{"compound": "cubic GaAs", "system": "complex of substitutional oxygen on the arsenic site and substitutional selenium on the arsenic site (O_As–Se_As), net charge +1, electron spin 1/2, roughly Cs local symmetry", "method": "PBEsol on HSE06 geometries", "remark": "this charge is never the stable one", "net spin on all the As atoms [electrons]": 0.33, "net spin on all the Ga atoms [electrons]": 0.54, "net spin on all the O atoms [electrons]": 0.08, "net spin on all the Se atoms [electrons]": 0.05}